Simulation summary

r²SCAN+U run on Cr2V2OF6 (space group Fd-3m) finished: mean atoms-in-molecules (AIM) basin volume for Cr = 11.1 Å³, mean atoms-in-molecules (AIM) basin volume for V = 10.3 Å³, mean atoms-in-molecules (AIM) basin volume for O = 15.6 Å³, mean atoms-in-molecules (AIM) basin volume for F = 12.0 Å³
r2SCAN run on Al2SnO(BO3)2 (space group R32) finished: mean atoms-in-molecules (AIM) basin volume for Al = 3.6 Å³, mean atoms-in-molecules (AIM) basin volume for Sn = 19.5 Å³, mean atoms-in-molecules (AIM) basin volume for B = 1.6 Å³, mean atoms-in-molecules (AIM) basin volume for O = 17.9 Å³
r²SCAN+rVV10 run on C8H7NO4 (space group P21/c) finished: mean atoms-in-molecules (AIM) basin volume for C = 9.5 Å³, mean atoms-in-molecules (AIM) basin volume for H = 6.0 Å³, mean atoms-in-molecules (AIM) basin volume for O = 15.9 Å³, mean atoms-in-molecules (AIM) basin volume for N = 6.8 Å³
r2SCAN run on Ni6GaAl3 (space group P21/m) finished: mean atoms-in-molecules (AIM) basin volume for Ni = 14.4 Å³, mean atoms-in-molecules (AIM) basin volume for Ga = 11.7 Å³, mean atoms-in-molecules (AIM) basin volume for Al = 5.5 Å³
r²SCAN+rVV10 run on Pb2SnAt6 (space group C2/m) finished: mean atoms-in-molecules (AIM) basin volume for Pb = 28.0 Å³, mean atoms-in-molecules (AIM) basin volume for Sn = 26.8 Å³, mean atoms-in-molecules (AIM) basin volume for At = 52.0 Å³
r2SCAN run on cubic perovskite lead metagermanate finished: mean atoms-in-molecules (AIM) basin volume for Pb = 17.3 Å³, mean atoms-in-molecules (AIM) basin volume for Ge = 6.1 Å³, mean atoms-in-molecules (AIM) basin volume for O = 11.1 Å³
r2SCAN run on TlPaGeO5 (space group C2/c) finished: mean atoms-in-molecules (AIM) basin volume for Tl = 28.8 Å³, mean atoms-in-molecules (AIM) basin volume for Pa = 15.9 Å³, mean atoms-in-molecules (AIM) basin volume for Ge = 8.3 Å³, mean atoms-in-molecules (AIM) basin volume for O = 16.3 Å³
r²SCAN+rVV10 run on Tl3Pu2ZrTe6 (space group C2/m) finished: mean atoms-in-molecules (AIM) basin volume for Tl = 31.7 Å³, mean atoms-in-molecules (AIM) basin volume for Pu = 23.7 Å³, mean atoms-in-molecules (AIM) basin volume for Zr = 16.3 Å³, mean atoms-in-molecules (AIM) basin volume for Te = 41.2 Å³
r2SCAN run on Na2LiMgH5 (space group Cmc21) finished: mean atoms-in-molecules (AIM) basin volume for Na = 9.7 Å³, mean atoms-in-molecules (AIM) basin volume for Li = 3.7 Å³, mean atoms-in-molecules (AIM) basin volume for Mg = 6.1 Å³, mean atoms-in-molecules (AIM) basin volume for H = 15.2 Å³
r2SCAN run on TiIrPtGa (space group I-4m2) finished: mean atoms-in-molecules (AIM) basin volume for Ti = 8.9 Å³, mean atoms-in-molecules (AIM) basin volume for Ir = 19.2 Å³, mean atoms-in-molecules (AIM) basin volume for Pt = 18.8 Å³, mean atoms-in-molecules (AIM) basin volume for Ga = 11.5 Å³
r2SCAN run on langasite-type lanthanum gallium germanate finished: mean atoms-in-molecules (AIM) basin volume for La = 18.9 Å³, mean atoms-in-molecules (AIM) basin volume for Ga = 8.4 Å³, mean atoms-in-molecules (AIM) basin volume for Ge = 6.3 Å³, mean atoms-in-molecules (AIM) basin volume for O = 13.8 Å³
r2SCAN run on FeRuIrAl (space group F-43m) finished: mean atoms-in-molecules (AIM) basin volume for Fe = 9.5 Å³, mean atoms-in-molecules (AIM) basin volume for Ru = 17.7 Å³, mean atoms-in-molecules (AIM) basin volume for Ir = 21.4 Å³, mean atoms-in-molecules (AIM) basin volume for Al = 4.6 Å³
r²SCAN+rVV10 run on BiP (bismuth monophosphide) (space group C2/m) finished: mean atoms-in-molecules (AIM) basin volume for Bi = 33.2 Å³, mean atoms-in-molecules (AIM) basin volume for P = 24.5 Å³
r2SCAN run on Ba3RhPt6B2 (space group R-3m) finished: mean atoms-in-molecules (AIM) basin volume for Ba = 21.8 Å³, mean atoms-in-molecules (AIM) basin volume for Rh = 20.9 Å³, mean atoms-in-molecules (AIM) basin volume for Pt = 20.2 Å³, mean atoms-in-molecules (AIM) basin volume for B = 6.6 Å³
r2SCAN run on RaGa2 (space group P6/mmm) finished: mean atoms-in-molecules (AIM) basin volume for Ra = 34.3 Å³, mean atoms-in-molecules (AIM) basin volume for Ga = 28.7 Å³
r2SCAN run on Ca2Ir5Si4 (space group Fmmm) finished: mean atoms-in-molecules (AIM) basin volume for Ca = 13.3 Å³, mean atoms-in-molecules (AIM) basin volume for Ir = 23.8 Å³, mean atoms-in-molecules (AIM) basin volume for Si = 11.2 Å³